Calculated properties

r²SCAN+rVV10 run on RbNi2Te2 (I4/mmm) (remark: the magnetic order is undecided) finished: maximum on-site magnetic moment = 0.67 μB, μ0M = 0.14 T, abs(P(EF)) = 14 %, min(E_non-FM) − EFM = 0.0 meV per magnetic atom
r²SCAN run on GdAgSb2 (P4/nmm) finished: maximum on-site magnetic moment = 7.08 μB, μ0M = 0.00 T, abs(P(EF)) = 0.0 %, min(E_non-FM) − EFM = -6 meV per magnetic atom
r²SCAN run on AcCo2As2 (I4/mmm) finished: maximum on-site magnetic moment = 1.00 μB, μ0M = 0.25 T, abs(P(EF)) = 14 %, min(E_non-FM) − EFM = 2 meV per magnetic atom
GGA-PBE run on CrRe2O6 (P4_2/mnm) finished: maximum on-site magnetic moment = 1.97 μB, μ0M = 0.00 T, abs(P(EF)) = 0.0 %, min(E_non-FM) − EFM = -32 meV per magnetic atom
r²SCAN run on SrLaNi2O6 (R32) finished: maximum on-site magnetic moment = 0.65 μB, μ0M = 0.11 T, abs(P(EF)) = 98 %, min(E_non-FM) − EFM = 29 meV per magnetic atom
r²SCAN+U run on Na4Fe3O7 (C2) (remark: the magnetic order is undecided) finished: maximum on-site magnetic moment = 3.97 μB, μ0M = 0.00 T, abs(P(EF)) = 0.0 %, min(E_non-FM) − EFM = -0.9 meV per magnetic atom
GGA-PBE run on Mn2BS4 (Fd-3m) finished: maximum on-site magnetic moment = 1.99 μB, μ0M = 0.50 T, abs(P(EF)) = 19 %, min(E_non-FM) − EFM = 35 meV per magnetic atom
r²SCAN+U run on CsCoFeO4 (I-4) finished: maximum on-site magnetic moment = 3.51 μB, μ0M = 0.00 T, min(E_non-FM) − EFM = -611 meV per magnetic atom
r²SCAN run on Li2IrO4 (P2/c) finished: maximum on-site magnetic moment = 0.89 μB, μ0M = 0.00 T, min(E_non-FM) − EFM = -240.1 meV per magnetic atom
r²SCAN+rVV10 run on CsVMoCl6 (P3m1) finished: maximum on-site magnetic moment = 2.26 μB, μ0M = 0.00 T
r²SCAN run on AlV2S4 (I-4m2) finished: maximum on-site magnetic moment = 1.96 μB, μ0M = 0.00 T, min(E_non-FM) − EFM = -74 meV per magnetic atom
r²SCAN+U run on KFePdF6 (P42/mmc) finished: maximum on-site magnetic moment = 4.00 μB, μ0M = 0.00 T, min(E_non-FM) − EFM = -94 meV per magnetic atom
r²SCAN run on TiOF (I41md) finished: maximum on-site magnetic moment = 0.71 μB, μ0M = 0.31 T, abs(P(EF)) = 100 %, min(E_non-FM) − EFM = 7 meV per magnetic atom
r²SCAN run on Sr3FeAlO7 (I4mm) finished: maximum on-site magnetic moment = 2.67 μB, μ0M = 0.30 T, abs(P(EF)) = 58 %, min(E_non-FM) − EFM = 6 meV per magnetic atom
GGA-PBE run on cubic double perovskite Sr2CrNbO6 finished: maximum on-site magnetic moment = 2.19 μB, μ0M = 0.00 T, min(E_non-FM) − EFM = -72 meV per magnetic atom
r²SCAN run on VFe (P4/nmm) finished: maximum on-site magnetic moment = 2.54 μB, μ0M = 0.00 T, abs(P(EF)) = 0.0 %, min(E_non-FM) − EFM = -6 meV per magnetic atom; vs experiment: VFe (CuZn type, Pm-3m): saturation moment per atom = 0.49 μB (0 K, ordered state); VFe (Pm-3m): ordered moment = 0.9 μB (for Fe, ordered alloy, sublattice average, slight atomic disorder, neutron diffraction)